Calculated properties

According to r²SCAN+U, AlCrIrO6 (P42nm) has an electron DOS mass mde of 5.7 m_0, a conduction band effective density of states Nc at 300 K of 3.5e+20 cm^-3, an energy separation to the next conduction band of the same spin of 0.07 eV, an effective mass (holes) of 2.4 m_0, a hole DOS mass mdh of 6.2 m_0 and an effective density of states at the valence band edge at 300 K of 3.9e+20 cm^-3.

At the r²SCAN+rVV10 level, C14H19NO4S (P21) shows an electron DOS mass mde of 4.8 m_0, a conduction band effective density of states Nc at 300 K of 2.6e+20 cm^-3, an energy offset of the second conduction band from the first of 0.00 eV, an effective mass (holes) of 9.1 m_0, a hole DOS mass mdh of 12 m_0 and an effective density of states at the valence band edge at 300 K of 9.9e+20 cm^-3.

At the r²SCAN level, Cu2O(SeO4) (C2/m) shows an electron DOS mass mde of 12 m_0, a conduction band effective density of states Nc at 300 K of 1e+21 cm^-3, an energy separation to the next conduction band of the same spin of 0.00 eV, an effective mass (holes) of 15 m_0, a hole DOS mass mdh of 12 m_0 and an effective density of states at the valence band edge at 300 K of 1.1e+21 cm^-3.

According to r²SCAN, lanthanum europium copper oxide (LaEuCuO4) (I4mm) has an electron DOS mass mde of 2.4 m_0, a conduction band effective density of states Nc at 300 K of 9.6e+19 cm^-3, an energy separation to the next conduction band of the same spin of 0.37 eV, an effective mass (holes) of 1.3 m_0, a hole DOS mass mdh of 3.0 m_0 and an effective density of states at the valence band edge at 300 K of 1.3e+20 cm^-3.

According to r²SCAN, yttrium scandium oxide (YSc3O6) (Ia-3) has an electron DOS mass mde of 1.1 m_0, a conduction band effective density of states Nc at 300 K of 2.8e+19 cm^-3, an energy offset of the second conduction band from the first of 0.61 eV, an effective mass (holes) of 3.4 m_0, a hole DOS mass mdh of 8.0 m_0 and an effective density of states at the valence band edge at 300 K of 5.7e+20 cm^-3.

At the r²SCAN+rVV10 level, LaHBrF (R-3m) shows an electron DOS mass mde of 7.2 m_0, a conduction band effective density of states Nc at 300 K of 4.8e+20 cm^-3, an energy offset of the second conduction band from the first of 0.17 eV, an effective mass (holes) of 2.0 m_0, a hole DOS mass mdh of 2.5 m_0 and an effective density of states at the valence band edge at 300 K of 9.8e+19 cm^-3.

According to r²SCAN, LiSbF6 (R-3) has an electron DOS mass mde of 1.0 m_0, a conduction band effective density of states Nc at 300 K of 2.5e+19 cm^-3, an effective mass (holes) of 18 m_0, a hole DOS mass mdh of 37 m_0, an effective density of states at the valence band edge at 300 K of 5.6e+21 cm^-3 and an energy offset between the first and second valence bands of 0.00 eV.

At the r²SCAN+rVV10 level, lead tin telluride (PbSnTe2) (R3m) shows an electron DOS mass mde of 0.86 m_0, a conduction band effective density of states Nc at 300 K of 2e+19 cm^-3, an energy offset of the second conduction band from the first of 1.83 eV, an effective mass (holes) of 0.34 m_0, a hole DOS mass mdh of 1.8 m_0 and an effective density of states at the valence band edge at 300 K of 6e+19 cm^-3. Experiment gives Pb0.50Sn0.50Te (alloy) a hole mass of 0.385 m_e (4.5e+20 carriers per cm³, 77 K, electric susceptibility mass, p-type, infrared reflectivity).